Computed values

crystal, symmetry, system, theory, remark, result
MoRu, P-6m2, -, PW91, -, density of states within about 0.2 eV of the Fermi energy 0.897 states/eV per atom; average band velocity magnitude at E_F 5.146 10⁵ m/s
BrClNa6O2, Fm-3m, "neutral bromine monovacancy, 40-atom supercell", PBEsol, doubtful, net spin magnetic moment per cell 0.151 μ_B; maximum spin magnetic moment on a single atom 0.002 μ_B
GePt2Si, Pm, -, vdW-DF-cx, -, density of states within about 0.4 eV of the Fermi energy 0.258 states/eV per atom
Mg2Mn2N, P4/mmm, "neutral manganese monovacancy (10-fold site), pure-element reservoirs, 30-atom supercell", vdW-DF2, not the ground state; doubtful: it includes the strain energy of another functional's geometry, E_f 0.98 eV
orthorhombic zinc silicon nitride (100), Pna21, film 5.3 angstroms in thickness, PET-OMat-S (machine-learned potential), -, surface energy γ 1.60 J/m2
Hf3ZrS8, P2/m, -, LDA, doubtful: it includes the strain energy of another functional's geometry, formation energy from the elements -1.69 eV per atom
Mg4O5Zn, C2/m, "copper atom occupying a magnesium lattice site (site 2 of 2), substitution level 1/20", PBE0, doubtful, calculated max. energy gap near E_F 4.191 eV
beta-RuP4, P-1, "neutral Ru-on-P antisite (site 1 of 6), 30-atom cell", vdW-DF-cx, -, net spin magnetic moment per cell 1 μ_B; maximum spin magnetic moment on a single atom 0.502 μ_B
α-quartz GeO2, P3121, "neutral H interstitial, 27-atom cell", PBEsol, -, max. displacement of host atoms 0.384 Å
Nb2WCN2, P3m1, "(11-20) surface, 5.9 Å film", MACE-MPA-0 (machine-learned potential), -, surface energy γ 2.24 J/m2
hafnia, P42/nmc, "neutral interstitial hafnium, in-plane strain: -3% biaxial, plane: (001), cell size: 24 atoms, μ_O at the O-rich limit", LAK, doubtful: it includes the strain energy of another functional's geometry, E_f 19.83 eV
zinc blende beryllium telluride (110), -, film 9.9 angstroms in thickness, PBEsol, -, E_vac − E_CBM 3.85 eV
Cd3MgO4, P-43m, "yttrium atom occupying a cadmium lattice site, 16.7% Y doping", PBEsol, -, lattice parameter along the a axis 4.966 Å; mean dopant-site bond length (CN = 4) 2.149 Å; volume change per atom 1.769 %
HfS2Se2Zr, Cm, "ultrathin sheet, 1-layer", HSE06@PBE, -, E_vac − E_CBM 4.71 eV
HfO8Zr3, Immm, "vanadium atom occupying a zirconium lattice site (site 1 of 2), substitution level 1/6", PBE, -, calculated max. energy gap near E_F 1.220 eV; calculated electronic gap between occupied and empty levels 0.000 eV
molybdenum ditelluride, P21/m, "neutral carbon interstitial, 24-atom supercell", rVV10, -, density of states within about 0.4 eV of the Fermi energy 0.371 states/eV per atom